compound	symmetry	case	theory	⁶⁹Ga quadrupole coupling constant [MHz]	local spin population from Voronoi analysis [electrons]
wurtzite GaN	P63mc	Fe on Ga's site next to P on N's site, charge 0, spin 5/2, about C3v symmetry, nucleus: Ga with 4 N at 1.94 to 1.96 Å, 4.8 Å from the atom with the most spin	r²SCAN on HSE06 geometries	4.62	0.004